| compound | case | functional | remark | result |
|---|---|---|---|---|
| the rock-salt TaC(001) / hcp Ru(0001) junction | listed from the bottom up, matched at 3:5 surface cells, strained by up to 2.5%, each crystal's close-packed rows turned from the last one's by 14° | PBEsol+SOC + Landauer transport | the same calculation in r2SCAN missed its lab check on sharp joins of pure metals; an idealized interface | resistance–area product (RA) 1.10 fΩ m²; average reflection probability for electrons incident from the lower TaC 45.1 %; mean electron reflection probability for incidence from the upper Ru 69.3 %; conductance per area from the Landauer formula 0.5182 ×10¹⁵ S/m² |
| (411) twin boundary in MoSi2 with the C11b structure | - | PBEsol + Landauer transport | the same calculation in r2SCAN missed its lab check on pure metals' clean boundaries; sensitive to the cell, as the crystal has few channels | resistance–area product (RA) 30.6 fΩ m²; 1 − T̄ (T̄ = mean electron transmission probability) 79.0 %; conductance per area from the Landauer formula 0.02581 ×10¹⁵ S/m² |
| MnP-type NiSi(010) / one sheet of h-BN / MnP-type NiSi(010) junction | layers from the bottom up, 3:16:3 surface unit cells, at most 2% strain, close-packed rows turned 10° then 10° layer by layer, zigzag rows for the sheet | PBEsol + Landauer transport | the same calculation in r2SCAN missed its lab check on sharp joins of pure metals; an idealized interface; a layer is distorted or partly rebuilt; a lower structure may exist | resistance–area product (RA) 24.5 fΩ m²; 1 − T̄ (T̄ = mean electron transmission probability) 93.5 %; conductance per area from the Landauer formula 0.03819 ×10¹⁵ S/m² |
| the fcc Rh(111) / 2 atomic planes of bcc Ta(110) / fcc Rh(111) junction | listed from the bottom up, matched at 11:9:11 surface cells, strained by up to 0.4%, each crystal's close-packed rows turned from the last one's by 5° then 5°, the two leads aligned | LAK + Landauer transport | the same calculation in r2SCAN missed its lab check on sharp joins of pure metals; an idealized interface | resistance–area product (RA) 1.62 fΩ m²; 1 − T̄ (T̄ = mean electron transmission probability) 78.3 %; conductance per area from the Landauer formula 0.4823 ×10¹⁵ S/m² |
| the Σ43 (335)[1-10] symmetric tilt grain boundary in fcc Al | - | r²SCAN + Landauer transport | this method missed its lab check | resistance–area product (RA) 0.345 fΩ m²; 1 − T̄ (T̄ = mean electron transmission probability) 32.7 %; conductance per area from the Landauer formula 0.9460 ×10¹⁵ S/m² |
| the Σ7 (312) twin boundary in B20 CoSi | - | r²SCAN + Landauer transport | this method missed its lab check on pure metals' clean boundaries; sensitive to the cell, as the crystal has few channels; may not be converged | resistance–area product (RA) 59.2 fΩ m²; 1 − T̄ (T̄ = mean electron transmission probability) 79.7 %; conductance per area from the Landauer formula 0.01346 ×10¹⁵ S/m² |
| 49.1°[111] (0 1 -1)/(-4 5 -1) ATGB in fcc Rh | - | PBEsol + Landauer transport | the same calculation in r2SCAN missed its lab check; a form of nearly equal energy has another resistance | resistance–area product (RA) 0.418 fΩ m²; average reflection probability R for electrons incident from the (0 1 -1) grain 48.7 %; average reflection probability R for electrons incident from the (-4 5 -1) grain 49.6 %; conductance per area from the Landauer formula 1.174 ×10¹⁵ S/m² |
| hcp Re (30-31)[1-210] symmetric tilt boundary | - | PBEsol+SOC + Landauer transport | the same calculation in r2SCAN missed its lab check; may depend on the cell's size | resistance–area product (RA) 1.18 fΩ m²; 1 − T̄ (T̄ = mean electron transmission probability) 52.9 %; conductance per area from the Landauer formula 0.4504 ×10¹⁵ S/m² |
| hcp Ru (10-18)[1-210] symmetric tilt boundary | - | PBEsol + Landauer transport | the same calculation in r2SCAN missed its lab check | resistance–area product (RA) 0.691 fΩ m²; 1 − T̄ (T̄ = mean electron transmission probability) 54.2 %; conductance per area from the Landauer formula 0.7836 ×10¹⁵ S/m² |
| (30-31)[1-210] symmetric tilt grain boundary in AlB2-type TiB2 | - | LAK + Landauer transport | the same calculation in r2SCAN missed its lab check on pure metals' clean boundaries | resistance–area product (RA) 3.80 fΩ m²; 1 − T̄ (T̄ = mean electron transmission probability) 57.6 %; conductance per area from the Landauer formula 0.1516 ×10¹⁵ S/m² |
| Σ11 (554)/(-1-18)[1-10] asymmetric tilt grain boundary in bcc Ta | - | LAK + Landauer transport | the same calculation in r2SCAN missed its lab check | resistance–area product (RA) 0.864 fΩ m²; average reflection probability R for electrons incident from the (554) grain 58.2 %; average reflection probability R for electrons incident from the (-1-18) grain 59.7 %; conductance per area from the Landauer formula 0.6822 ×10¹⁵ S/m² |
| the Σ5 (001) twist grain boundary in rock-salt TaC | - | PBEsol+SOC + Landauer transport | the same calculation in r2SCAN missed its lab check on pure metals' clean boundaries | resistance–area product (RA) 2.14 fΩ m²; 1 − T̄ (T̄ = mean electron transmission probability) 66.7 %; conductance per area from the Landauer formula 0.3122 ×10¹⁵ S/m² |
| the (221)[1-10] symmetric tilt grain boundary in C11b WSi2 | - | r²SCAN + Landauer transport | this method missed its lab check on pure metals' clean boundaries; sensitive to the cell, as the crystal has few channels | resistance–area product (RA) 18.1 fΩ m²; 1 − T̄ (T̄ = mean electron transmission probability) 70.9 %; conductance per area from the Landauer formula 0.03926 ×10¹⁵ S/m² |
| bcc W/fcc Rh heterointerface with W(110) ∥ Rh(111) as the contact planes | bottom-up sequence, lattice matching 5:6 (surface cells), largest strain 1.9%, in-plane rotation of close-packed rows 19° per successive crystal | PBEsol + Landauer transport | the same calculation in r2SCAN missed its lab check; an idealized interface; a lower structure may exist | resistance–area product (RA) 1.37 fΩ m²; average reflection probability R for electrons incident from the lower W side 47.1 %; mean electron reflection probability for incidence from the upper Rh 79.4 %; conductance per area from the Landauer formula 0.4604 ×10¹⁵ S/m² |
| asymmetric 26.5° grain boundary (7 -12 4)/(-13 -6 2) (Σ19) in fcc Ir | - | LAK + Landauer transport | the same calculation in r2SCAN missed its lab check | resistance–area product (RA) 0.636 fΩ m²; average reflection probability R for electrons incident from the (7 -12 4) grain 55.6 %; average reflection probability R for electrons incident from the (-13 -6 2) grain 56.4 %; conductance per area from the Landauer formula 0.8801 ×10¹⁵ S/m² |
| bcc Mo(110) / 7.2 Cl atoms per nm² / hcp Ru(0001) junction | bottom-up sequence, lattice matching 14:15 (surface cells), largest strain 1.4%, in-plane rotation of close-packed rows 11° per successive crystal | LAK + Landauer transport | the same calculation in r2SCAN missed its lab check on sharp joins of pure metals; an idealized interface; a lower structure may exist | resistance–area product (RA) 1.68 fΩ m²; average reflection probability R for electrons incident from the lower Mo side 63.6 %; mean electron reflection probability for incidence from the upper Ru 75.3 %; conductance per area from the Landauer formula 0.4142 ×10¹⁵ S/m² |